Simulation summary

[r2SCAN] RhCo2Ir2Al5 in P4/mmm, #123, using the RhCo2Ni2Al5 cell parameters: density of states within about 0.2 eV of the Fermi level = 0.176 states/eV per atom, spin polarisation near the Fermi level = 45.48 %, shear modulus (Hill average) = 152.6 GPa, Young's modulus (Hill average) = 387.3 GPa, elastic constant C11 = 475.9 GPa, elastic constant C12 = 181.2 GPa